1. tungsten on the zinc site near the interface of a-HfO2 on a-InGaZn4O7, 2.7 Å from interface 1 on the amorphous InGaZn4O7 side: r2SCAN (remark: one site in one model; shallow levels aren't counted; includes a wider rearrangement of the stack) equilibrium charge state over the entire bandgap of amorphous InGaZn4O7 4 e
2. In_i near the a-Al2O3/a-InGaZn4O7 interface, 4.5 Å into the amorphous Al2O3 from interface 2, bonded to 6 O at charge +3, bonded to 1 Al + 1 O at charge +1: r2SCAN (remark: one site in one model; shallow levels aren't counted) equilibrium charge state over the entire bandgap of amorphous InGaZn4O7 3 e